Calculations on gaseous GeHFCl⁺ (singlet, cation of: chlorofluorogermyl radical) with ωB97X-D3(BJ) yield a Hirshfeld charge on the Ge atom of 0.89 e, a Hirshfeld charge on the H atom of 0.10 e, a Hirshfeld charge on the F atom of -0.12 e and a Hirshfeld charge on the Cl atom of 0.13 e.
Calculations on gaseous GeCl(OMe) (name: chloro(methoxo)germanium) with ωB97X-D3(BJ) yield a Hirshfeld charge on the Ge atom of 0.40 e, a Hirshfeld charge on the Cl atom of -0.21 e and a Hirshfeld charge on the methoxo ligand of -0.18 e.
With ωB97X-D3(BJ), we obtain for gaseous GeH3(OtBu) (name: (tert-butoxy)germane) a Hirshfeld charge on the Ge atom of 0.36 e, a Hirshfeld charge on each lone H on the central Ge of -0.07 e and a Hirshfeld charge on the tert-butoxo ligand of -0.17 e.
With ωB97X-D3(BJ), we obtain for gaseous GeH(CF3)⁺ (doublet, cation of: hydrido(trifluoromethyl)germanium) a Hirshfeld charge on the Ge atom of 0.80 e, a Hirshfeld charge on the H atom of 0.04 e, a Hirshfeld charge on the trifluoromethyl ligand of 0.16 e, a Hirshfeld spin population on the Ge atom of 0.65, a Hirshfeld spin population on the H atom of 0.09 and a Hirshfeld spin population on the trifluoromethyl ligand of 0.27.
Calculations on gaseous GeHF⁻ (doublet, anion of: fluorogermylene) with ωB97X-D3(BJ) yield a Hirshfeld charge on the Ge atom of -0.43 e, a Hirshfeld charge on the H atom of -0.19 e, a Hirshfeld charge on the F atom of -0.38 e, a Hirshfeld spin population on the Ge atom of 0.91, a Hirshfeld spin population on the H atom of 0.04 and a Hirshfeld spin population on the F atom of 0.05.
Calculations on gaseous GeCl3(NHMe) (name: trichloro(methylamino)germane) with ωB97X-D3(BJ) yield a Hirshfeld charge on the Ge atom of 0.46 e, a least positive Hirshfeld charge on one Cl atom of -0.14 e, a most positive Hirshfeld charge on one Cl atom of -0.12 e and a Hirshfeld charge on the methylamido ligand of -0.06 e.
Calculations on gaseous GeCl3(NCO)⁻ (doublet, anion of: trichloro(isocyanato)germane) with ωB97X-D3(BJ) yield a Hirshfeld charge on the Ge atom of 0.31 e, a least positive Hirshfeld charge on one Cl atom of -0.34 e, a most positive Hirshfeld charge on one Cl atom of -0.25 e, a Hirshfeld charge on the isocyanato ligand of -0.38 e, a Hirshfeld spin population on the Ge atom of 0.42 and a lowest Hirshfeld spin population on one Cl atom of 0.08.
With ωB97X-D3(BJ), we obtain for gaseous GeCl(NH2)3⁺ (doublet, cation of: triaminochlorogermane) a Hirshfeld charge on the Ge atom of 0.60 e, a Hirshfeld charge on the Cl atom of -0.04 e, a least positive Hirshfeld charge on one amido ligand of 0.02 e, a most positive Hirshfeld charge on one amido ligand of 0.20 e, a Hirshfeld spin population on the Ge atom of 0.01 and a Hirshfeld spin population on the Cl atom of 0.00.